DFT results

| Crystal | Space group | System | Method | Remark | Result |
|---|---|---|---|---|---|
| Ta2NiSe5 | Cmcm | holes | r2SCAN + spin-orbit coupling | The undoped crystal's own electrons and holes change the coefficient by 10 μV/K or more up to 10²⁰ per cm³ at 300 K, up to 10²¹ at 600 K and up to 10²¹ at 900 K, and the second set's often at heavier doping and lower temperature too. Those values, of which some even have their sign reversed, hang on the overlap, and on giving electrons and holes the same relaxation time. r2SCAN can close a real gap. HSE06 gives these bands no gap | thermopower S with 1e+18 carriers/cm³ at 900 K -27 μV/K; thermopower S with 1e+19 carriers/cm³ at 900 K -26 μV/K; thermopower S with 1e+20 carriers/cm³ at 900 K -20 μV/K; thermopower S with 1e+21 carriers/cm³ at 900 K 19 μV/K |
| Li₂Nb₄O₁₁ | C2/m | electron carriers | r2SCAN + spin-orbit coupling | - | thermopower S with 1e+18 carriers/cm³ at 900 K -699 μV/K; thermopower S with 1e+19 carriers/cm³ at 900 K -500 μV/K; thermopower S with 1e+20 carriers/cm³ at 900 K -302 μV/K; thermopower S with 1e+21 carriers/cm³ at 900 K -104 μV/K |
| dittmarite-type KMgPO₄·H₂O | - | p-type carriers | r2SCAN + spin-orbit coupling | The holes are so heavy that they may hop rather than move in bands, which the calculation assumes | thermopower S with 1e+18 carriers/cm³ at 900 K 940 μV/K; thermopower S with 1e+19 carriers/cm³ at 900 K 742 μV/K; thermopower S with 1e+20 carriers/cm³ at 900 K 543 μV/K; thermopower S with 1e+21 carriers/cm³ at 900 K 344 μV/K |
| LaNb₇O₁₂ | P2₁/c | p-type carriers | r2SCAN + spin-orbit coupling | The undoped crystal's own electrons and holes change the coefficient by 10 μV/K or more up to 10¹⁹ per cm³ at 600 K and up to 10²⁰ at 900 K, and the second set's often at heavier doping and lower temperature too. Those values hang on the gap, and on giving electrons and holes the same relaxation time. r2SCAN usually makes a gap too narrow. In the DFT code and without spin-orbit coupling, HSE06 gives these bands a gap of 1.21 eV | thermopower S with 1e+18 carriers/cm³ at 900 K 21 μV/K; thermopower S with 1e+19 carriers/cm³ at 900 K 125 μV/K; thermopower S with 1e+20 carriers/cm³ at 900 K 289 μV/K; thermopower S with 1e+21 carriers/cm³ at 900 K 118 μV/K |
| 1T-ZrTe2 | P-3m1 | holes | HSE06 + spin-orbit coupling | - | thermopower S with 1e+18 carriers/cm³ at 900 K -35 μV/K; thermopower S with 1e+19 carriers/cm³ at 900 K -35 μV/K; thermopower S with 1e+20 carriers/cm³ at 900 K -30 μV/K; thermopower S with 1e+21 carriers/cm³ at 900 K 28 μV/K |
| Bi₂OS₂ | Cmc2₁ | p-type carriers | HSE06 + spin-orbit coupling | - | thermopower S with 1e+18 carriers/cm³ at 900 K 645 μV/K; thermopower S with 1e+19 carriers/cm³ at 900 K 449 μV/K; thermopower S with 1e+20 carriers/cm³ at 900 K 257 μV/K; thermopower S with 1e+21 carriers/cm³ at 900 K 103 μV/K |
| Y2CrN4 | P21/m | holes | HSE06 + spin-orbit coupling | - | thermopower S with 1e+18 carriers/cm³ at 900 K 718 μV/K; thermopower S with 1e+19 carriers/cm³ at 900 K 520 μV/K; thermopower S with 1e+20 carriers/cm³ at 900 K 321 μV/K; thermopower S with 1e+21 carriers/cm³ at 900 K 124 μV/K |
| BaGeB₂Se₆ | P1 | electron carriers | HSE06 + spin-orbit coupling | - | thermopower S with 1e+18 carriers/cm³ at 900 K -750 μV/K; thermopower S with 1e+19 carriers/cm³ at 900 K -552 μV/K; thermopower S with 1e+20 carriers/cm³ at 900 K -353 μV/K; thermopower S with 1e+21 carriers/cm³ at 900 K -151 μV/K |
| Cu₃GaAl₂Se₆ | C2 | electron carriers | r2SCAN + spin-orbit coupling | - | thermopower S with 1e+18 carriers/cm³ at 900 K -398 μV/K; thermopower S with 1e+19 carriers/cm³ at 900 K -212 μV/K; thermopower S with 1e+20 carriers/cm³ at 900 K -84 μV/K |
| ferroelectric LiNbO3 | R3c | electrons | HSE06 + spin-orbit coupling | - | thermopower S with 1e+18 carriers/cm³ at 900 K -850 μV/K; thermopower S with 1e+19 carriers/cm³ at 900 K -652 μV/K; thermopower S with 1e+20 carriers/cm³ at 900 K -453 μV/K; thermopower S with 1e+21 carriers/cm³ at 900 K -256 μV/K |
| CaAgAlF₆ | P3̄1c | electron carriers | r2SCAN + spin-orbit coupling | - | thermopower S with 1e+18 carriers/cm³ at 900 K -574 μV/K; thermopower S with 1e+19 carriers/cm³ at 900 K -377 μV/K; thermopower S with 1e+20 carriers/cm³ at 900 K -191 μV/K |
| Cu2CdSnTe4 | I-42m | electrons | HSE06 + spin-orbit coupling | - | thermopower S with 1e+18 carriers/cm³ at 900 K -201 μV/K; thermopower S with 1e+19 carriers/cm³ at 900 K -310 μV/K; thermopower S with 1e+20 carriers/cm³ at 900 K -154 μV/K; thermopower S with 1e+21 carriers/cm³ at 900 K -56 μV/K |
| Sr2NCl | R-3m | electrons | r2SCAN + spin-orbit coupling | - | thermopower S with 1e+18 carriers/cm³ at 900 K -671 μV/K; thermopower S with 1e+19 carriers/cm³ at 900 K -473 μV/K; thermopower S with 1e+20 carriers/cm³ at 900 K -279 μV/K; thermopower S with 1e+21 carriers/cm³ at 900 K -113 μV/K |
| AgMg₂InSe₄ | Cm | p-type carriers | r2SCAN + spin-orbit coupling | The undoped crystal's own electrons and holes change the coefficient by 10 μV/K or more up to 10¹⁸ per cm³ at 600 K and up to 10¹⁹ at 900 K, and the second set's often at heavier doping and lower temperature too. Those values, of which some even have their sign reversed, hang on the gap, and on giving electrons and holes the same relaxation time. r2SCAN usually makes a gap too narrow. HSE06 gives these bands a gap of 1.15 eV | thermopower S with 1e+18 carriers/cm³ at 900 K -114 μV/K; thermopower S with 1e+19 carriers/cm³ at 900 K 410 μV/K; thermopower S with 1e+20 carriers/cm³ at 900 K 289 μV/K; thermopower S with 1e+21 carriers/cm³ at 900 K 95 μV/K |
| CdI2-type MgI₂ | - | electron carriers | r2SCAN + spin-orbit coupling | - | thermopower S with 1e+18 carriers/cm³ at 900 K -712 μV/K; thermopower S with 1e+19 carriers/cm³ at 900 K -514 μV/K; thermopower S with 1e+20 carriers/cm³ at 900 K -317 μV/K; thermopower S with 1e+21 carriers/cm³ at 900 K -130 μV/K |
| Li4P2S6 | P-3m1 | electrons | r2SCAN + spin-orbit coupling | - | thermopower S with 1e+18 carriers/cm³ at 900 K -717 μV/K; thermopower S with 1e+19 carriers/cm³ at 900 K -519 μV/K; thermopower S with 1e+20 carriers/cm³ at 900 K -323 μV/K; thermopower S with 1e+21 carriers/cm³ at 900 K -138 μV/K |
| Hf2TiNi4Sb4 | I-42m | holes | r2SCAN + spin-orbit coupling | The undoped crystal's own electrons and holes change the coefficient by 10 μV/K or more up to 10¹⁸ per cm³ at 600 K and up to 10¹⁹ at 900 K, and the second set's often at heavier doping and lower temperature too. Those values hang on the gap, and on giving electrons and holes the same relaxation time. HSE06 gives these bands a gap of 0.73 eV | thermopower S with 1e+18 carriers/cm³ at 900 K 12 μV/K; thermopower S with 1e+19 carriers/cm³ at 900 K 273 μV/K; thermopower S with 1e+20 carriers/cm³ at 900 K 329 μV/K; thermopower S with 1e+21 carriers/cm³ at 900 K 164 μV/K |
| SrLa₂WO₇ | P2₁/c | p-type carriers | HSE06 + spin-orbit coupling | The holes are so heavy that they may hop rather than move in bands, which the calculation assumes | thermopower S with 1e+18 carriers/cm³ at 900 K 815 μV/K; thermopower S with 1e+19 carriers/cm³ at 900 K 617 μV/K; thermopower S with 1e+20 carriers/cm³ at 900 K 419 μV/K; thermopower S with 1e+21 carriers/cm³ at 900 K 220 μV/K |
| Cu₂HgSiSe₃S | Cm | electron carriers | HSE06 + spin-orbit coupling | - | thermopower S with 1e+18 carriers/cm³ at 900 K -410 μV/K; thermopower S with 1e+19 carriers/cm³ at 900 K -226 μV/K; thermopower S with 1e+20 carriers/cm³ at 900 K -119 μV/K |
| Y3IrO6 | R-3 | holes | r2SCAN + spin-orbit coupling | The holes are so heavy that they may hop rather than move in bands, which the calculation assumes | thermopower S with 1e+18 carriers/cm³ at 900 K 771 μV/K; thermopower S with 1e+19 carriers/cm³ at 900 K 573 μV/K; thermopower S with 1e+20 carriers/cm³ at 900 K 374 μV/K; thermopower S with 1e+21 carriers/cm³ at 900 K 165 μV/K |
| HoH₃ | P3̄c1 | p-type carriers | r2SCAN + spin-orbit coupling | The undoped crystal's own electrons and holes change the coefficient by 10 μV/K or more up to 10¹⁹ per cm³ at 300 K, up to 10¹⁹ at 600 K and up to 10²⁰ at 900 K, and the second set's often at heavier doping and lower temperature too. Those values hang on the gap, and on giving electrons and holes the same relaxation time. r2SCAN usually makes a gap too narrow. In the DFT code and without spin-orbit coupling, HSE06 gives these bands a gap of 0.18 eV | thermopower S with 1e+18 carriers/cm³ at 900 K 14 μV/K; thermopower S with 1e+19 carriers/cm³ at 900 K 29 μV/K; thermopower S with 1e+20 carriers/cm³ at 900 K 98 μV/K |
| ordered CdTe₀.₇₅S₀.₂₅ | Pmm2 | electron carriers | HSE06 + spin-orbit coupling | - | thermopower S with 1e+18 carriers/cm³ at 900 K -368 μV/K; thermopower S with 1e+19 carriers/cm³ at 900 K -184 μV/K; thermopower S with 1e+20 carriers/cm³ at 900 K -65 μV/K |
| La3CuSnSe7 | P63 | holes | HSE06 + spin-orbit coupling | - | thermopower S with 1e+18 carriers/cm³ at 900 K 660 μV/K; thermopower S with 1e+19 carriers/cm³ at 900 K 462 μV/K; thermopower S with 1e+20 carriers/cm³ at 900 K 266 μV/K; thermopower S with 1e+21 carriers/cm³ at 900 K 88 μV/K |
| Sr₂CeO₄ | Pbam | p-type carriers | HSE06 + spin-orbit coupling | - | thermopower S with 1e+18 carriers/cm³ at 900 K 812 μV/K; thermopower S with 1e+19 carriers/cm³ at 900 K 614 μV/K; thermopower S with 1e+20 carriers/cm³ at 900 K 416 μV/K; thermopower S with 1e+21 carriers/cm³ at 900 K 220 μV/K |
| Ba3P14 | P21/c | electrons | r2SCAN + spin-orbit coupling | - | thermopower S with 1e+18 carriers/cm³ at 900 K -734 μV/K; thermopower S with 1e+19 carriers/cm³ at 900 K -535 μV/K; thermopower S with 1e+20 carriers/cm³ at 900 K -338 μV/K; thermopower S with 1e+21 carriers/cm³ at 900 K -148 μV/K |
| Zn₂NBr | Pna2₁ | electron carriers | r2SCAN + spin-orbit coupling | - | thermopower S with 1e+18 carriers/cm³ at 900 K -454 μV/K; thermopower S with 1e+19 carriers/cm³ at 900 K -261 μV/K; thermopower S with 1e+20 carriers/cm³ at 900 K -100 μV/K |
| luneburgite Mg₃[BPO₄(OH)₃]₂·6H₂O | - | p-type carriers | r2SCAN + spin-orbit coupling | The holes are so heavy that they may hop rather than move in bands, which the calculation assumes | thermopower S with 1e+18 carriers/cm³ at 900 K 839 μV/K; thermopower S with 1e+19 carriers/cm³ at 900 K 641 μV/K; thermopower S with 1e+20 carriers/cm³ at 900 K 442 μV/K; thermopower S with 1e+21 carriers/cm³ at 900 K 244 μV/K |
| LiLaO₂ | P2₁/c | electron carriers | r2SCAN + spin-orbit coupling | - | thermopower S with 1e+18 carriers/cm³ at 900 K -786 μV/K; thermopower S with 1e+19 carriers/cm³ at 900 K -588 μV/K; thermopower S with 1e+20 carriers/cm³ at 900 K -390 μV/K; thermopower S with 1e+21 carriers/cm³ at 900 K -202 μV/K |
| LaZnSn | P6₃/mmc | p-type carriers | HSE06 + spin-orbit coupling | - | thermopower S with 1e+18 carriers/cm³ at 900 K -37 μV/K; thermopower S with 1e+19 carriers/cm³ at 900 K -37 μV/K; thermopower S with 1e+20 carriers/cm³ at 900 K -36 μV/K; thermopower S with 1e+21 carriers/cm³ at 900 K 4 μV/K |
| WC-type ZrTe | - | p-type carriers | r2SCAN + spin-orbit coupling | The undoped crystal's own electrons and holes change the coefficient by 10 μV/K or more up to 10²⁰ per cm³ at 300 K, up to 10²⁰ at 600 K and up to 10²¹ at 900 K, and the second set's often at heavier doping and lower temperature too. Those values hang on the overlap, and on giving electrons and holes the same relaxation time. r2SCAN can close a real gap. HSE06 gives these bands no gap | thermopower S with 1e+18 carriers/cm³ at 900 K 26 μV/K; thermopower S with 1e+19 carriers/cm³ at 900 K 27 μV/K; thermopower S with 1e+20 carriers/cm³ at 900 K 39 μV/K; thermopower S with 1e+21 carriers/cm³ at 900 K 74 μV/K |
| ordered Cd₀.₅Zn₀.₅Te | R3m | electron carriers | r2SCAN + spin-orbit coupling | - | thermopower S with 1e+18 carriers/cm³ at 900 K -363 μV/K; thermopower S with 1e+19 carriers/cm³ at 900 K -183 μV/K; thermopower S with 1e+20 carriers/cm³ at 900 K -79 μV/K |
| KLi₂As | Pmmn | p-type carriers | r2SCAN + spin-orbit coupling | - | thermopower S with 1e+18 carriers/cm³ at 900 K 647 μV/K; thermopower S with 1e+19 carriers/cm³ at 900 K 453 μV/K; thermopower S with 1e+20 carriers/cm³ at 900 K 258 μV/K; thermopower S with 1e+21 carriers/cm³ at 900 K 95 μV/K |